Zn-site-doped InGaZnO$_{4}$ (R3m, La/(La + Zn) = 6.25 at.%, N_La = 7.7×10²⁰ cm⁻³), gallium and zinc occupying different crystal layers, neutral dopant superlattice, r2SCAN cell parameters of the undoped host, SOC excluded / TASK on r2SCAN geometries (remark: not checked against measurements) / calculated band gap E$_{g}$ of the undoped host: 2.672 eV
2H-phase WS$_{2}$ (P63/mmc) with 2.08% Sb-for-S substitution (dopant concentration 7.7×10²⁰ cm⁻³), bulk layered host at its undoped r2SCAN+rVV10 lattice constants, regularly spaced neutral dopants, without spin-orbit effects / r2SCAN on r2SCAN+rVV10 geometries (remark: the same calculation in HSE06 missed its lab check) / calculated band gap change of the undoped host at the same hole concentration in a jellium background: 0.009 eV / hole optical mass in the jellium-doped pure host at equal carrier density: 0.794 mₑ / bare plasma energy of the undoped host with the same number of holes in jellium: 1.15 eV